Calculated properties

According to DFT (PBEsol), CdUBa2O6 (Fm-3m) (remark: doubtful) has a harmonic average of the effective mass of holes over crystal directions of 1.139 m_0.